Calculated properties

[DFT-r2SCAN] triclinic CrO₁₆Pt₃S₄ [P1̄]: heat of formation = -1.12 eV/atom
[DFT-r2SCAN] cubic FeP₂₇Zr₂₆ [Fm3̄m]: largest atom-resolved magnetic moment = 3.23 Bohr magnetons, spontaneous magnetization = 0.04 T, unsigned degree of spin polarisation at E_F = 6 %, magnetic energy difference ΔE = E_other − E_FM (lowest-energy other order) = 7 meV per magnetic atom
[DD-r2SCANH with spin-orbit coupling] tetragonal AlLiSe₄Zn₂ [I4̄2m]: theoretical electronic band gap = 3.57 eV
[r2SCAN, from the Fermi surface] orthorhombic Al₅Ca [Cmcm]: ⟨ω_p⟩ = 4.92 eV
[DFT-r2SCAN] orthorhombic Ag₂S₄SiSr [I222]: mass density = 4.34 g cm⁻³, energy above the convex hull of competing phases = -16 meV atom⁻¹, crystal binding energy relative to isolated atoms = 4.01 eV/atom [experiment: Ag2S4SiSr (tetragonal, I-42m): density = 4.379 g/cm³ (X-ray density)]
[DFT-r2SCAN] BaAuGa [P63/mmc], (0001) surface: γ_surf = 0.72 J m-2
[DFT-HSE06] monoclinic LaSc₃Se₆ [P2₁/m]: heat of formation = -2.00 eV/atom
[the study of a defect (r2SCAN, against HSE06's band edges)] TiSiO4 [F-43m], N on O's site: formation energy of the defect with the Fermi level at mid-gap, under growth conditions that favour it = 2.69 eV
[DD-RSH-CAM with spin-orbit coupling] orthorhombic Se₃Y₂ [Fddd]: offset of the lowest direct gap above the band gap calculated with DD-RSH-CAM = 0.04 eV
[r2SCAN+rVV10] wurtzite InP [P6₃mc], (101̄0) slab: γ_surf = 0.75 J m-2 [experiment: InP (F-43m): surface energy = 0.86 J/m² ((110) face, fracture surface energy)]
[DFT-r2SCAN] monoclinic B₄Er₂Ni₅ [C2/m], (001) slab: E_ad (intact H₂S, r2SCAN) = -1.36 eV
[DD-r2SCANH with spin-orbit coupling] monoclinic CdCu₂S₃SeTi [Cm]: theoretical electronic band gap = 1.44 eV
[DFT-r2SCAN] tetragonal Cu₄Ga₃Hg₈PdS₁₆ [I4̄]: magnetic moment = 0.00 μB per atom
[DFT-r2SCAN] orthorhombic Al₅BaZn₂ [Immm]: current spin polarization P (majority minus minority) = 0.00 %, ħω_p (minimum over directions) = 3.22 eV, largest principal plasma frequency = 5.87 eV, resistivity–MFP product = 21.0 10⁻¹⁶ Ω m², (ρλ)_min (best transport axis) = 13.0 10⁻¹⁶ Ω m², highest ρλ among the transport axes = 37.9 10⁻¹⁶ Ω m²
[DFT-r2SCAN] orthorhombic ordered Fe₃Sn₀.₉₃₇₅Ge₀.₀₆₂₅ [Fmm2]: largest atom-resolved magnetic moment = 2.78 Bohr magnetons, spontaneous magnetization = 1.65 T, unsigned degree of spin polarisation at E_F = 34 %, magnetic energy difference ΔE = E_other − E_FM (lowest-energy other order) = 29 meV per magnetic atom
[DFT-r2SCAN] Er4Pd3Cu [Im-3m]: mass density = 10.73 g cm⁻³, energy above the convex hull of competing phases = 27 meV atom⁻¹, DOS at E_F = 0.59 per eV per atom
[DFT-r2SCAN] monoclinic CuHo₅S₄ [C2/m]: incompressibility = 90 GPa
[DFT-r2SCAN] RbBi4Se7 [C2/m]: incompressibility = 20 GPa
[DFT-r2SCAN] tetragonal Al₄FeMn₃ [P4/mmm]: V/N = 13.6 Å³ per atom
[DFT-r2SCAN] triclinic O₄₈Pb₁₆PtTi₃Zr₁₂ [P1]: shear modulus = 56 GPa, E-modulus = 138 GPa
[DFT-r2SCAN] TiCoGe [P-62m]: shear modulus = 85 GPa, E-modulus = 219 GPa
[r2SCAN+rVV10] monoclinic Na₂Se₃Zn₂ [C2/c]: magnetic moment = 0.00 μB per atom
[DFT-HSE06] orthorhombic KO₄PZn [Pna2₁]: theoretical electronic band gap = 6.12 eV
[DFT-HSE06] trigonal C₂Cs₂Pd [P3̄m1]: theoretical electronic band gap = 2.59 eV